{"compound": "ordered LaHg0.75Zn0.25", "space_group": "P4/mmm, No. 123", "system": "P = 8 GPa", "method": "r2SCAN", "cell length a [Å]": 3.711, "unit-cell parameter c [Å]": 14.84, "density [g cm⁻³]": 9.934, "average nearest-neighbor distance [Å]": 3.191}